Calculated properties

formula  space group  case  functional  E_surf [J/m^2]
MnSc₂O₄  Fd3̄m  (110) face, outermost layer a half layer of O, subsurface a half layer of Sc, a half layer of O and MnScO₂  r2SCAN+U  1.75
CsDyMo₂O₈  P2/c  (101̄) face, outermost layer a half layer of O, subsurface O  r²SCAN  0.40
BaSeO₃  P2₁/m  (111̄) face, outermost layer O, subsurface SeO  r²SCAN  0.32
ordered HgTe₀.₈S₀.₂  R3m  (112̄0) face, outermost layer Hg₅Te₄S, subsurface Hg₅Te₄S  r2SCAN+rVV10  0.23
Cs3CdCl5  I4/mcm  (100) surface, ending in Cs (out of CsCl2) over 2 Cl (out of CsCl2) and CsCdCl  r2SCAN+rVV10  0.30
NbO₂  P2₁/c  (100) face, outermost layer O, subsurface Nb  r²SCAN  1.22
B2 ScCd  Pm3̄m  (110) face, outermost layer ScCd, subsurface ScCd  r²SCAN  1.25
Sr₂YbTaO₆  P2₁/c  (101̄) face, outermost layer O, subsurface O and O  r²SCAN  1.29